Simulation summary

TiWCu (space group P4/nmm)
functional: DFT (PBEsol)
second-order elastic constant C33: 314.2 GPa
second-order elastic constant C44: 85.22 GPa
isotropically averaged Drude plasma energy: 4.492 eV
in-plane Drude plasma frequency: 4.888 eV
c-axis Drude plasma frequency: 3.570 eV
direction-averaged ρλ: 11.37 10⁻¹⁶ Ω m²